Simulation summary

Calculations on an O atom (bonded to 3 Zn at 1.85 to 1.91 Å) in InGaZnO₄ (amorphous, low density, 4.75 g/cm³) (undefected host, quenched structure no. 7) with LAK on r2SCAN geometries (remark: such values missed their lab check; a learned potential made the glass) yield a ¹⁷O quadrupolar coupling constant C_Q of 3.85 MHz.